Calculated properties

We ran r2SCAN+SOC on a Ru-on-Rh substitution (11-fold site) in TiRh₅As (#123) (on 1 of 20 sublattice sites) (remark: doubtful: the average over energy may be far from the value at the Fermi level itself, and can even change the other way) and found that its density of states within about 0.4 eV of the Fermi energy is 0.783 states/eV per atom. When a neutral Au-on-Zn antisite in NiAu2Zn (P4/mmm) (32-atom cell, from the pure elements) is calculated with r2SCAN+rVV10, the energy of formation is 1.12 eV. We ran PBEsol on Mg₃La₂Zn₃ (#160) (remark: without LO-TO splitting) and found that its highest Γ-point phonon frequency is 238 cm^-1. We ran PBEsol on the (0001) face of TaGe₂ (#180) (6.7 Å thick) and found that its density of states within about 0.2 eV of the Fermi energy is 0.948 states/eV per atom.